Computed values

* pristine NiAl(110), C atom (bonded to H, N and 2 C; one of 2 alike) of intact adsorbed SiH3(NiPr2), adsorbed at an areal density of 1.08/nm²: r2SCAN ΔSCF on r2SCAN+rVV10 geometries (remark: its lab check passed, but had no case like this; partly dissociated, with a bond stretched by over 18%; the hole is probably overscreened in this small cell) core-level C 1s binding energy (from the Fermi level, calibrated to one measured line) 285.70 eV